First-principles data

Q: What does r2SCAN give for the (100) surface of Nb3Ge [P42/n]?
A: The surface energy is 2.30 J/m².

Q: What does r2SCAN give for C40 niobium disilicide(11-21) [P6222, No. 180]?
A: The surface energy is 2.04 J/m².